Simulation summary

formula	symmetry	case	method	remark	result
α-cristobalite SiO2(101) surface with 4.9 single silanol groups per nm²	-	N atom (in C12H34HfN4; bonded to H, 2 C and Hf; donating an H bond to O; N-C 1.48 to 1.49 Å, N-Hf 2.41 Å) of reacted Hf(NEtMe)4 (turned into C12H34HfN4 (with H2 from the slab, on O)), adsorbed at an areal density of 0.61/nm²	PBEsol ΔSCF on r2SCAN+rVV10 geometries	not checked against measurements; other products may be lower	change in N 1s binding energy from its value for N bonded to 2 C and one Hf in tetrakis(ethylmethylamido)hafnium(IV) vapour 2.77 eV
disilicon dinitride oxide	Cmc2_1	F–vacancy defect pair (F_O–V_O), charge -1, atom: N with 3 Si at 1.72 to 1.93 Å, 2.6 Å from the defect	PBEsol ΔSCF on r2SCAN geometries	such values missed their lab check	N 1s XPS chemical shift relative to the defect-free host -1.41 eV
bare Rh(111)	-	N atom (bonded to 2 C and Sn, and to Rh of the surface; one of 2 alike) of intact adsorbed Sn(NMe2)4, coverage 1.01 per nm²	RPBE ΔSCF on r2SCAN+rVV10 geometries	not checked against measurements; partly dissociated, with a bond stretched by over 18%; at best metastable, as a reacted form is lower	work-function-corrected N 1s binding energy shift (adsorbate-free surface Φ added) from N bonded to 2 C and Sn in tetrakis(dimethylamido)tin(IV) vapour -0.73 eV
hydroxylated m-HfO2(-111) slab with 2.3 singly coordinated and 2.3 bridge-bonded OH groups per nm² of surface	-	N atom (in C6H17HfN2O; bonded to 2 C and Hf) of the adsorbed product of the step O-Hf(NEtMe)3* + H2O → O-Hf(NEtMe)2(OH)* + HNEtMe (earlier: Hf(NEtMe)4 binds at O-H and loses NEtMe as HNEtMe), adsorbed at an areal density of 0.76/nm²	PBEsol ΔSCF on r2SCAN+rVV10 geometries	not checked against measurements; the product may have lower forms	change in N 1s binding energy from its value for N bonded to 2 C and one Hf in tetrakis(ethylmethylamido)hafnium(IV) vapour -0.14 eV
zincite (zinc monoxide)	-	N–Si defect pair (N_O–Si_Zn), charge +1, atom: N with 1 Si at 1.69 Å and 3 Zn at 1.99 Å, part of the defect	r2SCAN ΔSCF	such values missed their lab check	N 1s binding energy minus that of nitrogen substituting for oxygen in charge state -1 1.91 eV; N 1s initial-state CLS vs. N_O (q = -1) 1.47 eV; final-state component of the N 1s CLS (vs. N_O with q = -1) 0.44 eV
bare (001) surface of C54-TiSi2	-	N atom (in C8H21N2Si; bonded to H, C and Si, and to Ti of the surface; one of 2 alike) of reacted SiH2(NHtBu)2 (split into C8H21N2Si (on Si and Ti) and H (on Si)), adsorbed at an areal density of 0.64/nm²	RPBE ΔSCF on r2SCAN+rVV10 geometries	not checked against measurements; the thin slab distorts; the surface is metastable, as it has a lower form; other products may be lower	core-level N 1s binding-energy shift (relative to N bonded to H, C and Si in gaseous SiH2(NHtBu)2, after adding the adsorbate-free surface's work function) -0.76 eV
(0001) surface of β-Si3N4 with NH2 and NH coverages of 6.0 and 6.0 nm⁻²	-	N atom (in AlCl2H5HfN3; bonded to H, Al and Hf; donating an H bond to N) of the adsorbed product of the step Hf-N-H* + AlCl3 → Hf-N-AlCl2* + HCl (earlier: HfCl4 binds at N-H and loses Cl as HCl, then NH3 replaces the grafted group's Cl with NH2, releasing HCl (three times)), adsorbed at an areal density of 0.67/nm²	PBEsol ΔSCF on r2SCAN+rVV10 geometries	not checked against measurements; the product may have lower forms	ΔBE(N 1s) vs. gas-phase NH3 (reference N bonded to 3 H) -5.71 eV
H-covered Ru(0001) (θ = 1 ML, fcc sites)	-	N atom (in C10H31N5Ta, which has no bond to the surface; bonded to 2 C and Ta; N-C 1.45 Å, N-Ta 1.99 Å; one of 3 alike) of reacted Ta(NMe2)5 (turned into C10H31N5Ta (with H from the slab, with no bond to the surface)), adsorbed at an areal density of 0.99/nm²	PBEsol ΔSCF on r2SCAN+rVV10 geometries	not checked against measurements; other products may be lower; the hole is probably overscreened in this small cell; a charge-transfer final state, so the main line may lie higher	shift in nitrogen 1s binding energy from the mean value for inequivalent nitrogen atoms bonded to 2 C and Ta in gaseous pentakis(dimethylamino)tantalum, after addition of the adsorbate-free surface's work function 2.06 eV
bare TiN(100)	-	N atom (bonded to 2 C and Ta; N-C 1.44 to 1.46 Å, N-Ta 2.05 Å) of intact adsorbed Ta(NMe2)5, coverage 0.86 per nm²	r2SCAN ΔSCF on r2SCAN+rVV10 geometries	not checked against measurements; the hole is probably overscreened in this small cell	core-level N 1s binding-energy shift (relative to N bonded to 2 C and Ta in gaseous Ta(NMe2)5, 1.45, 1.45 and 2.04 Å from its heavy neighbours, after adding the adsorbate-free surface's work function) -1.43 eV; final-state (screening) part of the N 1s shift (relative to N bonded to 2 C and Ta in gaseous Ta(NMe2)5, 1.45, 1.45 and 2.04 Å from its heavy neighbours, after adding the adsorbate-free surface's work function) -1.99 eV
2H-MoS2	P63/mmc	N on S's site next to N on S's site, 2H polytype, at the measured lattice, charge 0, atom: N with 1 N at 1.53 Å and 3 Mo at 2.03 Å, part of the defect	PBEsol ΔSCF on r2SCAN geometries	such values missed their lab check	N 1s binding energy minus that of nitrogen substituting for sulfur in charge state -1 2.52 eV
Si3N4 on the polar faces of Al0.25Ga0.75N	-	N atom (bonded to 2 Si at 1.64 to 1.65 Å with an angle of 137°; 3.0 Å from the defect's centre; 3.7 Å into the amorphous Si3N4 from the interface at the N face (000-1) of Al0.25Ga0.75N) at an N vacancy (charge -1; 1.8 Å into the amorphous Si3N4 from the interface at the N face (000-1) of Al0.25Ga0.75N) in a stack	PBEsol ΔSCF on HSE06 geometries	atoms' shifts narrowly missed their lab check; one small model of the interface; includes this model's interface dipole	EB(N 1s) − ⟨EB⟩(N 1s inside defect-free Al0.25Ga0.75N) -2.07 eV; initial-state N 1s CLS vs. the mean line of the defect-free Al0.25Ga0.75N interior -2.50 eV; total N 1s BE shift minus its initial-state part (ref. mean line inside defect-free Al0.25Ga0.75N) 0.43 eV
wurtzite gallium mononitride	-	B–F defect pair (B_Ga–F_i), charge -1, atom: N with 1 B at 1.63 Å and 3 Ga at 1.93 to 2.01 Å, 1.6 Å from the defect	HSE06 ΔSCF on r2SCAN geometries	such values missed their lab check	N 1s XPS chemical shift relative to the defect-free host -0.14 eV
adsorbate-free Cu(111)	-	N atom (in C2H6N; bonded to 2 C, and to 2 Cu of the surface) of the adsorbed product of the step SiMe3(NMe2) → SiMe3* + NMe2*, adsorbed at an areal density of 1.14/nm²	PBEsol ΔSCF on r2SCAN+rVV10 geometries	not checked against measurements; the product may have lower forms	N 1s BE shift from N attached to 2 C and one Si in TMSDMA vapor, after addition of the adsorbate-free substrate's work function -1.11 eV
Si3N4 on the polar faces of GaN	-	mean line of the regular N atoms inside the amorphous Si3N4 in a stack	r2SCAN ΔSCF on HSE06 geometries	one small model of the interface; includes this model's interface dipole	EB − ⟨EB⟩ for N 1s (average taken inside the GaN) 0.16 eV
bare AlN(10-10)	-	N atom (in C2H6N; bonded to 2 C, and to Al of the surface) of reacted SiMe2(NMe2)2 (split into C4H12NSi (on Al and N) and C2H6N (on Al)), coverage 1.08 per nm²	HSE06 ΔSCF on r2SCAN+rVV10 geometries	not checked against measurements; other products may be lower	ΔBE(N 1s) relative to N bonded to 2 C and 1 Si in Me2Si(NMe2)2(g) -1.27 eV
bare CoSi2(111), ending in a Si-Co-Si trilayer	-	N atom (bonded to H and 2 C, and to Si of the surface) of intact adsorbed HNEt2, coverage 0.91 per nm²	r2SCAN ΔSCF on r2SCAN+rVV10 geometries	not checked against measurements	core-level N 1s binding-energy shift (relative to N bonded to H and 2 C in gaseous HNEt2, after adding the adsorbate-free surface's work function) 1.31 eV; initial-state part of the N 1s shift (relative to N bonded to H and 2 C in gaseous HNEt2, after adding the adsorbate-free surface's work function) 4.05 eV; final-state (screening) part of the N 1s shift (relative to N bonded to H and 2 C in gaseous HNEt2, after adding the adsorbate-free surface's work function) -2.74 eV